First-principles data

Q: What does TASK give for MgCd3Ge2O8 (R-3m)?
A: The hole mass (harmonic mean over directions) is 1.207 m_e.

Q: What does r2SCAN meta-GGA give for TiRh2Al3 (P4/mmm) (ε_biax = +1.5% in the (001) plane, all other strains zero)?
A: The mean distance to the nearest neighbour is 2.633 Å, the shortest distance from Ti to its first shell of neighbours is 2.847 Å and the longest distance from Ti to its first shell of neighbours is 2.990 Å.

Task: estimate the DFT (PBEsol) result for Mg2SnS3O (Cm) (shear strain of +1.8% between the [001] and [010] directions).
Answer: energy relative to the unstrained cell 0.354 meV/atom and shear stress 0.299 GPa

Task: estimate the r2SCAN meta-GGA result for ZrIrAl (P63/mmc).
Answer: formation energy -0.8 eV per atom